DFT results

Within r2SCAN with HSE06 band edges, interstitial Au in zinc-blende GaP (F-43m) (in the growth that favours it most, with chemical potentials relative to the elements of 0 eV for Au) (remark: a lower state may be missing; the defect may not keep this charge in a larger cell; not checked against measurements) is found to have a formation energy with Fermi level at valence band top (charge +2) of 2.45 eV.
Within r2SCAN with HSE06 band edges, interstitial Mo in zinc-blende ZnS (F-43m) (in the growth that favours it most, with chemical potentials relative to the elements of 0 eV for Mo) (remark: a lower state may be missing; not checked against measurements) is found to have a formation energy with Fermi level at valence band top (charge +2) of 1.07 eV, a formation energy with Fermi level at valence band top (charge +1) of 2.70 eV, a formation energy with Fermi level at valence band top (charge 0) of 5.20 eV, a formation energy with Fermi level at valence band top (charge -1) of 9.23 eV and a formation energy with Fermi level in mid gap of 4.39 eV.
Within r2SCAN with HSE06 band edges, a Ru-for-Ba substitution (Ru(Ba)) in rhombohedral BaTiO3 (R3m) (under the most favourable growth conditions for the dopant, Δμ_Ru = 0 eV and Δμ_Ba = -5.1 eV relative to the elemental phases) (remark: the defect may not keep this charge in a larger cell; not checked against measurements) is found to have a formation energy with Fermi level at valence band top (charge -3) of 13.74 eV.
Within r2SCAN+rVV10 with HSE06 band edges, a Pb-for-Cd substitution (Pb(Cd)) in Mg3CdTe4 (P-43m) (ordered phase of the alloy, optimal growth conditions for incorporation, chemical potentials of -0.88 eV (Pb) and -0.94 eV (Cd) relative to their elemental references) (remark: not checked against measurements) is found to have a formation energy with Fermi level at valence band top (charge +2) of -0.17 eV, a formation energy with Fermi level at valence band top (charge +1) of 0.06 eV, a formation energy with Fermi level at valence band top (charge 0) of 0.89 eV, a formation energy with Fermi level at valence band top (charge -1) of 3.95 eV, a formation energy with Fermi level at valence band top (charge -2) of 7.29 eV and a formation energy with Fermi level in mid gap of 0.89 eV.